Simulation summary

Calculations on bromine on the tellurium site (6-fold site) in Sb2STe2 (space group #160) (on 1 of 14 sublattice sites) with PET-OMat-S+D3(BJ) (machine-learned potential) yield an energy of substitution of -1.0 eV. With PET-MAD-S 1.6 (machine-learned potential), we obtain for phosphorus on the carbon site in Si2CGe (space group #160) (on 1 of 7 sublattice sites) an energy of substitution of -1.0 eV. Calculations on indium on the aluminum site in D03-ordered Fe3Al (on 1 of 8 sublattice sites) with GGA-PBEsol yield an energy of substitution of 1.7 eV. With PW91, we obtain for bismuth on the lead site in a sheet of PbFI (+1.5% in-plane biaxial strain, 1 in 8 substituted) (remark: doubtful: it includes the strain energy of another functional's geometry) an energy of substitution of 1.7 eV. Calculations on sulfur on the bromine site (site 4 of 12) in NaLiNb2Br12 (space group #7) (on 1 of 24 sublattice sites) with MACE-MPA-0+D3(BJ) (machine-learned potential) yield an energy of substitution of 1.3 eV. With PET-OMat-S (machine-learned potential), we obtain for an indium substitutional in hcp Au (space group #194) (on 1 of 36 sublattice sites) an energy of substitution of -0.7 eV. With r2SCAN meta-GGA, we obtain for manganese on the ruthenium site in TaRuSb (space group #216) (on 1 of 8 sublattice sites) an energy of substitution of 1.5 eV. With PET-OMat-S (machine-learned potential), we obtain for boron on the silicon site (site 9 of 11) in GeSi11 (space group #156) (on 1 of 44 sublattice sites) an energy of substitution of 0.7 eV. With PET-OMat-S+D3(BJ) (machine-learned potential), we obtain for P substituting for S (site 3 of 3) in Mo2S3Se (space group P3m1) (1 in 12) an energy of substitution of 1.5 eV. Calculations on As substituting for Se (site 2 of 2) in Cd3SeTe2 (space group P3m1) (1 in 6) with GGA-PBEsol yield an energy of substitution of 1.8 eV. Calculations on aluminum on the silicon site in NbSiC2 (space group #186) (on 1 of 8 sublattice sites) with MACE-MPA-0 (machine-learned potential) yield an energy of substitution of 0.0 eV. With GGA-PBE, we obtain for bismuth on the silicon site in SrAlSi (space group #187) (on 1 of 8 sublattice sites) an energy of substitution of 0.8 eV.